Computed values

crystal; symmetry; theory; width of the hyperbolic frequency range [eV]; mean imaginary part of the interband dielectric function from 800 to 2500 nm
CaMgAg4; P6/mmm; r²SCAN; 0.00; 19